{"compound": "C6H9N3S2", "space_group": "P21", "system": "at 1 GPa", "method": "LDA", "calculated smallest direct gap [eV]": 1.794}